## α-aluminum oxide (R-3c), Ca$_{\mathrm{Al}}$-Zr$_{\mathrm{Al}}$, charge +2, spin 1, about C1 symmetry, nucleus: O with 3 Al at 1.87 to 1.94 Å, 1 O at 2.13 Å and 1 Ca at 2.14 Å, 2.13 Å from the atom with the most spin
HSE06 results
¹⁷O A-tensor eigenvalue of smallest magnitude: 2.88 MHz
¹⁷O HFC principal value A$_{ii}$ (second largest in magnitude): 3.00 MHz
¹⁷O HFC principal value A$_{ii}$ (greatest in magnitude): -107 MHz
A$_{iso}$^core(¹⁷O): 30.7 MHz

## monoclinic HfO2 (P21/c), Sc on Hf's site next to interstitial Li, charge +1, spin 1/2, about C1 symmetry, nucleus: O with 3 Hf at 2.04 to 2.16 Å, 2.73 Å from the atom with the most spin
HSE06 results
¹⁷O A-tensor eigenvalue of smallest magnitude: 0.11 MHz
¹⁷O HFC principal value A$_{ii}$ (second largest in magnitude): 0.26 MHz
¹⁷O HFC principal value A$_{ii}$ (greatest in magnitude): -31.1 MHz
A$_{iso}$^core(¹⁷O): 8.75 MHz

## monoclinic ZrO2 (P21/c), Si on Zr's site next to interstitial H, charge 0, spin 1/2, about C1 symmetry, nucleus: O with 1 Si at 1.63 Å and 2 Zr at 2.13 to 2.24 Å, 1.63 Å from the atom with the most spin
HSE06 results
remark: this charge is never the stable one
¹⁷O A-tensor eigenvalue of smallest magnitude: -36.4 MHz
¹⁷O HFC principal value A$_{ii}$ (second largest in magnitude): -37.6 MHz
¹⁷O HFC principal value A$_{ii}$ (greatest in magnitude): -63.1 MHz
A$_{iso}$^core(¹⁷O): 5.90 MHz